First-principles data

## amorphous Al2O3 with 7.2 OH per nm², reaction C2H5S* + H* → EtSH at a full inhibitor layer of ethanethiol (bound by EtSH + OH* → C2H5S* + H2O; 4.5 per nm²), 1.11 nm² cell
transition-state theory on optB88-vdW//r2SCAN+rVV10 results
remark: r2SCAN+rVV10 missed its lab check on layers' densities and losses; an unconfirmed saddle; one patch of a glass that a learned potential made; the slab has a lower form; with estimated vibrations
Arrhenius Ea of the forward reaction at 250 °C: 0.88 eV
log10 of the forward reaction rate constant in s⁻¹, T = 250 °C: 5.0
log10(k_rev/s⁻¹) at 250 °C: 12.3

## amorphous HfO2 with 6.7 OH per nm², reaction C3H9OSi* + H* → C3H10OSi at a full inhibitor layer of chlorotrimethylsilane (bound by SiMe3Cl + H* → SiC3H9* + HCl; 2.5 per nm²), 1.19 nm² cell
transition-state theory on r2SCAN+rVV10 results
remark: this method missed its lab check on layers' densities and losses; one patch of a glass that a learned potential made
Arrhenius Ea of the forward reaction at 250 °C: 0.71 eV
common logarithm of the preexponential factor (in s⁻¹) of the forward rate constant at 250 °C: 12.4
log10 of the forward reaction rate constant in s⁻¹, T = 250 °C: 5.6
Arrhenius activation energy for desorption of the gaseous product at 250 °C: 1.41 eV
log10 of the product desorption prefactor in s⁻¹ (250 °C): 18.4
log10 k_des (k_des in s⁻¹) for the gaseous product at 250 °C: 4.9

## amorphous Si3N4 surface with 4.3 NH2 nm⁻² and 4.3 NH nm⁻², reaction C4H11O3Si* + H* → C4H10 + H2O3Si* at a full inhibitor layer of butyltrihydroxysilane (bound by Si(nBu)(OH)3 + NH2* → SiC4H11O3* + NH3; 3.4 per nm²), 1.16 nm² surface unit cell
transition-state theory on optB88-vdW//r2SCAN+rVV10 results
remark: r2SCAN+rVV10 missed its lab check on layers' densities and losses; its edge-sharing tetrahedra may be unusually reactive; one patch of a glass that a learned potential made; the slab has a lower form
Arrhenius Ea of the forward reaction at 250 °C: 3.03 eV
log10 of the forward reaction rate constant in s⁻¹, T = 250 °C: -16.9
log10(k_rev/s⁻¹) at 250 °C: -19.7
log10 k_des (k_des in s⁻¹) for the gaseous product at 250 °C: 12.5